Calculated properties

Crystal, Space group, Case, Functional, "avg. 1NN radial relaxation around the defect (+ outward, − inward) [Å]", Greatest distance moved by any host atom [Å]
ordered ZrI0.5Br2.5, Amm2, "point defect V_Br^× (site 2 of 3), 32-atom cell", r2SCAN+D3(BJ), 0.223, 0.233